rev-vdW-DF2 run on interstitial fluorine just below the silicon-terminated (011) surface of PtSi, lattice parameters b < a < c, adsorbed F at 10.1 atoms/nm² (8 per cell), the weakest-bound one placed in its lowest-energy site 2.37 to 4.73 Å deep, others left on the surface (remark: the layer reconstructs the surface, and other reconstructions may be lower; metastable, as a structure with a displaced host atom lies lower) finished: perpendicular height of fluorine measured from the outermost atoms of the clean surface = -5.12 Å, nearest-neighbor F–Si distance = 1.63 Å, distance from F to its nearest F neighbor in the adlayer = 6.95 Å, partial charge on F from Bader analysis = -0.90 e
rev-vdW-DF2 run on transition state for F penetration into the Rh(100) surface, areal density 1.7 F nm⁻², hop between the lowest-energy on-surface site and the lowest-energy site 2.15–4.3 Å beneath the surface (remark: the saddle leads to a state with a displaced host atom) finished: perpendicular height of fluorine measured from the outermost atoms of the clean surface = -2.56 Å, nearest-neighbor F–Rh distance = 2.03 Å, partial charge on F from Bader analysis = -0.64 e